DFT results

[DFT (r2SCAN)] InGaZnO4 in a low-density amorphous state at 5.24 g/cm³, O atom (bonded to 2 Ga and 1 Zn; 3.91 Å from the defect) at interstitial H (charge +1; as a hydroxyl; nearest metals Zn at 2.5 Å, In at 2.7 Å, Ga at 3.2 Å, Ga at 3.4 Å and Zn at 3.5 Å) (remark: such values missed their lab check; a learned potential made the glass): ¹⁷O QCC (C_Q) = 6.01 MHz, electric-field-gradient (EFG) asymmetry η = 0.24
[LAK on r²SCAN geometries] amorphous 4:2:3 indium-gallium-zinc oxide, O atom (bonded to 2 In and 1 Zn; 3.51 Å from the defect) at an O vacancy (charge 0; the missing O was bonded to 3 In and 1 Zn; nearest metals Zn at 1.8 Å, In at 2.1 Å, In at 2.6 Å, In at 2.7 Å and Ga at 3.1 Å) (remark: such values missed their lab check; a learned potential made the glass): ¹⁷O QCC (C_Q) = 1.99 MHz
[HSE06 on r²SCAN geometries] amorphous 3:1:2 indium-gallium-zinc oxide, O atom (bonded to 2 In and 2 Zn at 1.98 to 2.17 Å), quenched structure 3, no defects (remark: such values missed their lab check; a learned potential made the glass): ¹⁷O QCC (C_Q) = -2.88 MHz
[r²SCAN with semicore states] amorphous 2:1:2 indium-gallium-zinc oxide, O atom (bonded to 3 In and 1 Ga at 1.94 to 2.49 Å), quenched structure 2, no defects (remark: such values missed their lab check; a learned potential made the glass): ¹⁷O QCC (C_Q) = 2.74 MHz
[DFT (r2SCAN)] amorphous 1:1:2 indium-gallium-zinc oxide, O atom (bonded to 2 Ga and 2 Zn at 1.89 to 2.09 Å), quenched structure 6, no defects (remark: such values missed their lab check; a learned potential made the glass): ¹⁷O QCC (C_Q) = 2.17 MHz, electric-field-gradient (EFG) asymmetry η = 0.59
[HSE06 on r²SCAN geometries] amorphous In-Zn oxide (In:Zn = 5:1), O atom (bonded to 3 In and 1 Zn; 2.82 Å from the defect) at an O vacancy holding two H (charge +2; as one H on metal and a hydroxyl; the missing O was bonded to 3 In; nearest metals In at 2.1 Å, In at 2.1 Å, In at 2.3 Å, In at 3.4 Å and In at 3.6 Å) (remark: such values missed their lab check; a learned potential made the glass; includes a lasting rearrangement of the glass): ¹⁷O QCC (C_Q) = 3.28 MHz
[HSE06 on r²SCAN geometries] amorphous Ga-Zn oxide (Ga:Zn = 1:1), O atom (bonded to 2 Ga and 1 Zn; 2.69 Å from the defect) at interstitial H (charge -1; as H on metal; nearest metals Ga at 1.6 Å, Ga at 2.2 Å, Ga at 3.0 Å, Zn at 3.1 Å and Zn at 3.3 Å) (remark: such values missed their lab check; a learned potential made the glass; usually not the lowest form at this charge): ¹⁷O QCC (C_Q) = 5.29 MHz
[HSE06 on r²SCAN geometries] amorphous In-Ga oxide (In:Ga = 3:1), O atom (of a hydroxyl; neighbours In at 2.20 Å (which has 6 O), In at 2.27 Å (6 O), In at 2.37 Å (5 O); H at 0.977 Å; 0.98 Å from the defect) at interstitial H (charge +1; as a hydroxyl; nearest metals In at 2.5 Å, In at 2.7 Å, In at 2.7 Å, In at 2.9 Å and In at 3.2 Å) (remark: such values missed their lab check; a learned potential made the glass): ¹⁷O QCC (C_Q) = -5.71 MHz, electric-field-gradient (EFG) asymmetry η = 0.59